First-principles data

CaMnNiAs2 (I-4m2) / DFT-r2SCAN / mean atoms-in-molecules (AIM) charge on Ca: 1.45 e / mean atoms-in-molecules (AIM) charge on Mn: 0.75 e / mean atoms-in-molecules (AIM) charge on Ni: -0.08 e / mean atoms-in-molecules (AIM) charge on As: -1.06 e
BiMo2S2 (P21/m) / DFT-r2SCAN / mean atoms-in-molecules (AIM) charge on Bi: -0.27 e / mean atoms-in-molecules (AIM) charge on Mo: 0.91 e / mean atoms-in-molecules (AIM) charge on S: -0.77 e
NaBaIr (R-3m) / DFT-r2SCAN / mean atoms-in-molecules (AIM) charge on Na: -0.16 e / mean atoms-in-molecules (AIM) charge on Ba: 1.07 e / mean atoms-in-molecules (AIM) charge on Ir: -0.92 e
Rb2MnS3 (Cmce) / r2SCAN+rVV10 / mean atoms-in-molecules (AIM) charge on Rb: 0.82 e / mean atoms-in-molecules (AIM) charge on Mn: 1.21 e / mean atoms-in-molecules (AIM) charge on S: -0.95 e